According to PET-OMat, LiMg$_2$In [Pmmn] (temperature: 800) has a mean CLTE, 300 K to 800 K (MD, universal potential) of 35.1 10⁻⁶/K and a difference between the highest and lowest axial thermal expansion coefficients over 300–800 K from molecular dynamics with a universal machine-learning potential of 15.5 10⁻⁶/K. According to PET-MAD, SrZnBiSb [I4/mmm] (temperature: 800) has a mean CLTE, 300 K to 800 K (MD, universal potential) of 24.3 10⁻⁶/K and a difference between the highest and lowest axial thermal expansion coefficients over 300–800 K from molecular dynamics with a universal machine-learning potential of 9.0 10⁻⁶/K.